Calculated properties

| formula | theory | remark | result |
|---|---|---|---|
| reaction Al(N(CH3)2)2* + TiCpCl3* → Al(N(CH3)2)2Cl* + TiCpCl2* on Al-terminated Al3Ti(110) | harmonic transition-state theory on rev-vdW-DF2 | this method missed its lab check on barriers | common logarithm of the rate constant of the forward reaction in s⁻¹ per site, at 200 °C and unit coverages 11.2; common logarithm of the rate constant of the forward reaction in s⁻¹ per site, at 300 °C and unit coverages 11.3; common logarithm of the rate constant of the forward reaction in s⁻¹ per site, at 400 °C and unit coverages 11.3; log10 of the reverse reaction rate per site in s⁻¹ at unit coverages and 300 °C 2.7 |
| Co(CO)4* → Co(CO)3* + CO* on Co(0001) | harmonic transition-state theory on RPBE//rev-vdW-DF2 | a ligand is bound by another atom than usual; it probably has a faster way to split; further bonds break past the saddle | log₁₀ of the forward rate constant k_f (s⁻¹) at 200 °C 12.6; log₁₀ of the forward rate constant k_f (s⁻¹) at 300 °C 12.8; log₁₀ of the forward rate constant k_f (s⁻¹) at 400 °C 12.9; log10 of the reverse reaction rate per site in s⁻¹ at unit coverages and 300 °C 7.4 |